First-principles data

FeNi7 [Fm-3m]; PBEsol; formation energy from the elements: -0.03 eV per atom